r²SCAN+rVV10 run on Rb2NbNiS4 in Fddd finished: valence-band separation Ev1 − Ev2 within the VBM spin channel = 0.00 eV